Calculated properties

We ran optB88-vdW//rev-vdW-DF2 on the splitting of adsorbed SiHCl₃ into adsorbed SiHCl₂ and one chlorine adatom on the silicon-terminated (210) face of HfSi (axis lengths b < c < a) (remark: not checked against measurements) and found that its reaction energy for separately adsorbed reactants and products is -1.02 eV.

We ran rev-vdW-DF2//r2SCAN+rVV10 on the reaction BH3(g) → BH2* + H* (dissociative adsorption) at the two atoms of one dimer (bare Ge and bare Ge) on H-terminated Ge(001)-(2×1) except at the reaction site (2.56 nm² simulation cell) (remark: not checked against measurements; other bonds change too) and found that its E(product) − E(separated reactants) is -1.44 eV.

When the reaction SnH4(g) → SnH3* + H* (dissociative adsorption) at the two atoms of one dimer (bare Ge and bare Ge) on H-terminated Si(001)-(2×1) except at the reaction site (2.36 nm² simulation cell) is calculated with ωB97M-V//r2SCAN+rVV10 with a CCSD(T) cluster correction (remark: r2SCAN+rVV10 missed its lab check on barriers), the ΔE‡ (from the adsorbed state) is 0.18 eV, the ETS − E(separated reactants) is -0.32 eV and the energy barrier of the reverse step is 1.99 eV.

When a tetragonal PbTiO₃(001) thin film (space group P4mm) with platinum (001) top and bottom electrodes shorted together (17 cation planes thick, ending in PbO, fcc Pt strained to fit the film, single domain, with Ba in place of all the outermost cations at its top interface) is calculated with RPBE on r2SCAN+rVV10 geometries (remark: not checked against measurements; an interface reacted), the ΔE (Pup state minus P_down state) is 0.73 J m⁻².

We ran PBE0-D3(BJ)//ωB97X-D3(BJ) on the gas-phase ion-pair formation e⁻ + WO2Br2 → WO2Br⁺ + Br⁻ + e⁻ (remark: not checked against measurements) and found that its 0 K thermochemical threshold energy is 10.05 eV.

When one H2O molecule in densified amorphous SiO₂ network (at the top of the barrier for crossing a ring of 10 Si and 10 O at one periodic cell's bottleneck, centred 2.01 Å from the nearest atom of the undisturbed structure, closest gas–glass contact H–O 1.87 Å) is calculated with r2SCAN+rVV10 (remark: the glass is a bond-switching model; a lower path may be missing), the net charge of the molecule from Bader analysis is 0.00 e, the longest molecular bond length is 0.977 Å, the max. glass-atom displacement is 1.14 Å, the E_strain (glass) is 0.92 eV and the host distortion energy retained after the gas is removed is 0.09 eV.

When an O atom (bonded to 2 In and 1 Ga; 3.20 Å from the defect) at interstitial H (charge -1; as H on metal; nearest metals Ga at 1.8 Å, In at 1.9 Å, Ga at 2.7 Å, Zn at 3.0 Å and In at 3.1 Å) in am-InGaZnO₄ is calculated with r²SCAN (remark: such values missed their lab check; a learned potential made the glass; usually not the lowest form at this charge), the electric quadrupole coupling constant C_Q of the O-17 nucleus is 6.21 MHz and the EFG asymmetry parameter η is 0.41.

We ran r2SCAN + Boltzmann transport with a constant mean free path on CaRu2Ge2 (I4/mmm) (r2SCAN structure) (remark: this method missed its lab check; so anisotropic that a polycrystal's value can lie far from the mean) and found that its ordinary Hall coefficient for B ∥ a and ωcτ ≪ 1 at 295 K (RH < 0 for electrons) is -12.9 ×10⁻¹⁰ m³/C, its normal Hall coefficient at 295 K in a weak magnetic field parallel to c (negative for n-type conduction) is 2.59 ×10⁻¹⁰ m³/C and its ordinary Hall coefficient R0 in the weak-field limit at 295 K, averaged over directions (negative for electron-like carriers) is -7.74 ×10⁻¹⁰ m³/C.

We ran r2SCAN+rVV10 on one N2 molecule on free-standing monolayer h-BN with a triangular nine-atom hole (six B and three N) whose 9 rim atoms each carry one H (remark: r2SCAN+rVV10 missed its lab check on the few such cases measured; a lower path may be missing) and found that its energy at the translocation transition state relative to the isolated gas species and membrane is 0.044 eV and its Ea for membrane permeation (from the physisorbed state) is 0.185 eV.

When Cu_Al in sapphire (aluminium oxide) (charge q = 0, 2S = 2, n_def = 1×10²⁰ cm⁻³, direction-averaged) is calculated with HSE06 (partly with r2SCAN force constants) + T-matrix and Boltzmann transport (remark: the same calculation in r2SCAN missed its lab check; leaves out scattering by the defect's spin or reorientation), the phononic thermal conductivity kph at 200 K is 59.4 W/m-K, the phononic thermal conductivity kph at 400 K is 23.7 W/m-K and the phononic thermal conductivity kph at 600 K is 15.5 W/m-K.

We ran r2SCAN+rVV10 on an antiparallel bilayer of SnSe2 with its upper layer shifted 1/6 of the cell's long diagonal from AbC CbA stacking (under a vertical pressure of 4 GPa, sites lettered from the bottom, anions in capitals, AbC AcB is at 1/3) (remark: not checked against measurements) and found that its ΔE (ΔH) relative to AbC AcB stacking is 191.74 meV per unit cell, its vertical distance between the nearest atomic planes of adjacent layers is 3.028 Å and its potential step (top vacuum minus bottom vacuum) is 30.3 mV.

When polar orthorhombic (Pca21) Hf0.5Zr0.5O2 with Ca on 9.38% of the cation sites and compensating vacancies on 4.69% of the O sites (stress-free, one quasi-random Zr15Hf14Ca3O61 cell, lowest unconstrained path found for polarization reversal in 32 formula units) is calculated with HSE06 on r2SCAN+rVV10 geometries (remark: not checked against measurements; a more distorted form of the stress-free polar phase is lower), the energy barrier to polarisation reversal, ΔEb is 0.1 meV per formula unit.

When the gas-phase reaction BMe2(StBu) → BMe2(SH) + Me2C=CH2 is calculated with transition-state theory on ωB97M(2)//PBE0-D3(BJ) (remark: not checked against measurements), the common logarithm of the unimolecular rate coefficient in the high-pressure limit (s⁻¹), 200 °C is -13.7, the common logarithm of the unimolecular rate coefficient in the high-pressure limit (s⁻¹), 300 °C is -8.8 and the common logarithm of the unimolecular rate coefficient in the high-pressure limit (s⁻¹), 400 °C is -5.4.

We ran r²SCAN on Pca2₁ HfO₂ with 3.12% Ba on cation sites, compensated by vacancies on 1.56% of O sites ((111) film, equibiaxial strain 0%, one SQS realization (Hf₃₁BaO₆₃), lowest unconstrained path found for polarization switching in 32 f.u.) (remark: not checked against measurements) and found that its energy barrier to polarisation reversal, ΔEb is 50.5 meV per formula unit.

When a free-standing (111) slab of polar orthorhombic (Pca21) ZrO₂ with 5 cation layers (polar axis along c, under -1.5% biaxial strain, clean surfaces) is calculated with r2SCAN+rVV10 (remark: not checked against measurements), the polar displacement at the film center normalized to the bulk value (along the bulk polar direction) is 69 %, the size of the in-plane polar shift between the cation and anion sublattices in the middle of the film is 0.209 Å and the cation off-centring towards the positive face, measured relative to the anions at the film centre is 0.069 Å.

We ran RPBE//rev-vdW-DF2 on Ru(cyclo[CCHCHCHCH])* on Ru(101̄1) (remark: the same calculation in rev-vdW-DF2 missed its lab check) and found that its formation energy referenced to solid Ru and gas-phase CH₄ and H₂ is 6.60 eV.

When an O atom (bonded to 3 Zn at 1.89 to 1.93 Å) in a-InZnO (In:Zn = 1:5) (melt-quench model no. 1, without defects) is calculated with r²SCAN (remark: such values missed their lab check; a learned potential made the glass), the electric quadrupole coupling constant C_Q of the O-17 nucleus is 2.97 MHz and the EFG asymmetry parameter η is 0.58.

We ran LAK on r2SCAN geometries on Si3Ge (P-4m2) with Al on 12.5% of the Ge sites (1.5×10²¹ cm⁻³) (ordered alloy, periodic array of neutral dopants, at the undoped r2SCAN lattice, no spin-orbit coupling) (remark: not checked against measurements) and found that its Fermi energy below the valence band edge for jellium doping of the pure host to the same hole density is 0.420 eV.

We ran rev-vdW-DF2//r2SCAN+rVV10 on the reaction HfCl3* → HfCl2* + Cl* (further dissociation; following HfCl4 → HfCl3* + Cl*; the grafted Hf is bonded to three N of the surface) on bare beta-Si₃N₄(0001) (1.50 nm² simulation cell) (remark: not checked against measurements) and found that its activation barrier is 0.71 eV and its energy barrier of the reverse step is 0.22 eV.

When RhF₃* on Al/Rh-terminated RhAl(110) is calculated with RPBE//rev-vdW-DF2 (remark: the same calculation in rev-vdW-DF2 missed its lab check on binding energies; some starts fell apart, so it may be short-lived), the harmonic Gibbs free energy of adsorption at 10 Pa and 200 °C is -2.47 eV, the harmonic Gibbs free energy of adsorption at 10 Pa and 300 °C is -2.18 eV and the harmonic Gibbs free energy of adsorption at 10 Pa and 400 °C is -1.90 eV.

When tetragonal Pd₂Be intermetallic (I4/mmm) is calculated with r²SCAN (remark: not checked against measurements), the resistivity–mean free path product for transport along a, constant-λ approximation is 8.69 ×10⁻¹⁶ Ω m², the ρλ along the c axis at constant λ is 10.0 ×10⁻¹⁶ Ω m² and the direction-averaged ρ₀λ product (constant mean free path approximation) is 9.09 ×10⁻¹⁶ Ω m².

When the decomposition of N₂H₄* to NH₂NH* + H* over Mo(110) in the presence of coadsorbed cyclopentadienyl (Cp) at 1.7 nm⁻² (periodic surface cell of 1.75 square nanometres) is calculated with optB88-vdW//rev-vdW-DF2 (remark: not checked against measurements), the reaction energy for separately adsorbed reactants and products is -1.29 eV.

When a surface Al atom (bonded to 6 Ni and 4 Al, and to O of the adsorbate; 0.1 Å above the adsorbate-free surface's top heavy atom; one of 2 alike) beside intact adsorbed CF3COOH on clean NiAl(110) slab (at a coverage of 1.08/nm²) is calculated with r2SCAN+rVV10, the minimum bond distance r_min(Al–Ni) is 2.43 Å, the longest Al-Ni bond distance is 2.70 Å, the length of the shortest aluminum–aluminum bond is 2.82 Å, the longest Al-Al bond distance is 3.01 Å and the bond length between surface Al and adsorbate O is 1.80 Å.

When an In atom (neighbours O at 2.11, 2.12, 2.13, 2.21 and 2.32 Å; nearest metal Zn at 3.10 Å; 2.49 Å from the defect) at an O vacancy (charge +1; the missing O was bonded to 2 In and 2 Zn; nearest metals Zn at 1.8 Å, In at 2.2 Å, In at 2.5 Å, Zn at 2.6 Å and Ga at 3.3 Å) in amorphous In-Ga-Zn-O (In:Ga:Zn = 1:1:2) is calculated with HSE06 on r2SCAN geometries (remark: a learned potential made the glass; this form is never the stable one in HSE06), the s contribution to the local spin moment in the PAW sphere is 0.016 electrons, the spin-up minus spin-down p occupancy of the atom's PAW sphere is 0.009 electrons and the local d spin magnetization in the PAW sphere is 0.005 electrons.